Simulation summary

| Crystal | Space group | System | Theory | Remark | Result |
|---|---|---|---|---|---|
| X1-Lu2SiO5 | - | substitutional Li on the Si site, on 1 of 4 sublattice sites | PBEsol | - | ΔE_sub 9.3 eV |
| MgPt5Al2 | I4/mmm | (100) surface, 10.0 Å film | r2SCAN | - | mean nearest-neighbour distance 2.571 angstrom; film thickness (nucleus to nucleus) 8.477 angstrom; shortest interatomic distance 2.446 angstrom |
| Pb4SnS4Se (010) surface | Cm | thickness t = 6.3 Å | LDA | doubtful: it includes the strain energy of another functional's geometry | surface formation energy 0.6 J m-2 |
| TiNb2Ru3 (10-10) surface | P-3m1 | thickness t = 3.8 Å | HSE06 | doubtful | N(E) within ~0.2 eV of EF 0.627 states/eV per atom |
| ZrP2S6 | P4_2/m | substitutional Pb on the P site, on 1 of 8 sublattice sites | r²SCAN+rVV10 | - | ΔE_sub 2.8 eV |
| Zn3In | Cmcm | (001) surface, 8.4 Å film | HSE06 | - | WF 4.3 eV |
| MgMoN2 | P63/mmc | Sn substituting for Mg, 1 in 8 | SG4 | - | ΔE_sub 5.4 eV |
| Mn2Pd3 | I4/mmm | (001) surface, 15.5 Å film | TM | not the ground state | N(E) within ~0.2 eV of EF 0.444 states/eV per atom; spin polarization near the Fermi level -30.97 %; largest local magnetic moment (spin contribution) 3.978 Bohr magnetons |
| Mg3Zn3S4Se2 | Cm | substitutional P on the Se site (next to 2 Mg and 2 Zn), on 1 of 6 sublattice sites | DD-r²SCANH | - | computed occupied-unoccupied gap 2.201 eV; net μ_spin per cell 1 Bohr magnetons; largest local magnetic moment (spin contribution) 0.338 Bohr magnetons |
| BaRu2Ge2 (010) surface | Fddd | thickness t = 10.5 Å | PBEsol | - | surface formation energy 1.6 J m-2 |
| PtTaNbS4Se2 | Cm | - | rVV10 | - | K0 45 GPa |
| NiCl2 | P6_3mc | substitutional Te on the Cl site (site 2 of 2), on 1 of 16 sublattice sites | MGGAC | - | net μ_spin per cell 14.99 Bohr magnetons; largest local magnetic moment (spin contribution) 1.642 Bohr magnetons |